We ran r²SCAN on an O atom (bonded to 2 Ga and 1 Zn; 3.14 Å from the defect) at an O vacancy (charge +2; the missing O was bonded to 2 In and 2 Ga; nearest metals Ga at 2.4 Å, In at 2.5 Å, Ga at 2.6 Å, In at 2.9 Å and In at 3.6 Å) in amorphous In-Ga-Zn oxide (In:Ga:Zn = 2:3:1) (remark: not checked against measurements; a learned potential made the glass; without the cell's charged background, about 0.2 eV higher per unit of positive charge; with the core hole its sign may differ) and found that its initial-state O 1s binding-energy shift (relative to its element's mean in the defect-free film) is 0.21 eV and its initial-state O 1s binding-energy shift (relative to the same atom without the defect) is 0.60 eV.
When an O atom (bonded to 1 Ga and 3 Zn; 3.88 Å from the defect) at two interstitial H from a split H2 (charge 0; as one H on metal and a hydroxyl; the metals nearest to either H are Zn at 1.7 Å, Zn at 1.8 Å, Zn at 2.2 Å, In at 2.6 Å and In at 2.8 Å) in a-InGaZnO (In:Ga:Zn = 2:1:3) is calculated with r²SCAN (remark: not checked against measurements; a learned potential made the glass; with the core hole its sign may differ), the initial-state O 1s binding-energy shift (relative to its element's mean in the defect-free film) is -0.29 eV and the initial-state O 1s binding-energy shift (relative to the same atom without the defect) is -0.02 eV.
We ran r²SCAN on an O atom (bonded to 2 Ga and 1 Zn; 3.83 Å from the defect) at an O vacancy holding two H (charge 0; as two H on metals; the missing O was bonded to 2 In and 2 Zn; nearest metals In at 2.0 Å, Zn at 2.0 Å, Zn at 2.2 Å, In at 2.7 Å and Ga at 3.3 Å) in amorphous InGaZnO4 generated with a cooling rate of 3 K/ps (remark: not checked against measurements; a learned potential made the glass; with the core hole its sign may differ) and found that its initial-state O 1s binding-energy shift (relative to its element's mean in the defect-free film) is 0.23 eV and its initial-state O 1s binding-energy shift (relative to the same atom without the defect) is 0.13 eV.
We ran r²SCAN on an O atom (bonded to 2 In and 2 Ga; 3.28 Å from the defect) at interstitial H (charge +1; as a hydroxyl; nearest metals Ga at 2.5 Å, In at 2.6 Å, Ga at 2.7 Å, Ga at 2.8 Å and In at 3.2 Å) in amorphous InGaO_x (In/Ga = 1/2) (remark: not checked against measurements; a learned potential made the glass; without the cell's charged background, about 0.2 eV higher per unit of positive charge; with the core hole its sign may differ) and found that its initial-state O 1s binding-energy shift (relative to its element's mean in the defect-free film) is 1.00 eV and its initial-state O 1s binding-energy shift (relative to the same atom without the defect) is 0.10 eV.
We ran r²SCAN on an O atom (bonded to 1 In, 1 Ga and 1 Zn; 3.44 Å from the defect) at an O vacancy (charge +2; the missing O was bonded to 1 In, 1 Ga and 1 Zn; nearest metals Zn at 2.2 Å, In at 2.4 Å, Ga at 2.7 Å, Ga at 3.2 Å and Ga at 3.8 Å) in a-InGaZnO (In:Ga:Zn = 1:4:1) (remark: not checked against measurements; a learned potential made the glass; without the cell's charged background, about 0.2 eV higher per unit of positive charge; with the core hole its sign may differ) and found that its initial-state O 1s binding-energy shift (relative to its element's mean in the defect-free film) is 0.12 eV and its initial-state O 1s binding-energy shift (relative to the same atom without the defect) is 0.28 eV.
We ran r²SCAN on an O atom (bonded to 4 In; 3.29 Å from the defect) at an O vacancy holding one H (charge +1; as H on metal; the missing O was bonded to 4 In; nearest metals In at 2.2 Å, In at 2.3 Å, In at 2.3 Å, In at 2.4 Å and In at 3.6 Å) in amorphous InGaO_x (In/Ga = 3/1) (remark: not checked against measurements; a learned potential made the glass; without the cell's charged background, about 0.2 eV higher per unit of positive charge; with the core hole its sign may differ) and found that its initial-state O 1s binding-energy shift (relative to its element's mean in the defect-free film) is -0.11 eV and its initial-state O 1s binding-energy shift (relative to the same atom without the defect) is -0.01 eV.
We ran r²SCAN on an O atom (bonded to 1 Ga and 3 Zn; 3.99 Å from the defect) at interstitial H (charge +1; as a hydroxyl; nearest metals Zn at 2.4 Å, Ga at 2.4 Å, Zn at 2.5 Å, Zn at 2.7 Å and Ga at 2.9 Å) in amorphous GaZnO_x (Ga/Zn = 1/2) (remark: not checked against measurements; a learned potential made the glass; without the cell's charged background, about 0.2 eV higher per unit of positive charge; with the core hole its sign may differ) and found that its initial-state O 1s binding-energy shift (relative to its element's mean in the defect-free film) is 0.28 eV and its initial-state O 1s binding-energy shift (relative to the same atom without the defect) is 0.03 eV.
When an O atom (bonded to 4 Zn; 3.33 Å from the defect) at interstitial H (charge -1; as a hydroxyl; nearest metals Zn at 2.5 Å, Zn at 2.6 Å, Zn at 2.7 Å, Zn at 2.8 Å and Zn at 2.9 Å) in amorphous Ga-Zn oxide (Ga:Zn = 1:5) is calculated with r²SCAN (remark: not checked against measurements; a learned potential made the glass; metals trap two of the electrons, and in HSE06 such forms are almost never as stable as charge +1; includes a lasting rearrangement of the glass; without the cell's charged background, about 0.2 eV higher per unit of positive charge; with the core hole its sign may differ), the initial-state O 1s binding-energy shift (relative to its element's mean in the defect-free film) is -0.27 eV and the initial-state O 1s binding-energy shift (relative to the same atom without the defect) is -0.43 eV.